Compound  Space group  Functional  Formation energy [eV per atom]
intermetallic YPd₃Zn₂  P6₃/mmc, no. 194  r2SCAN  -0.73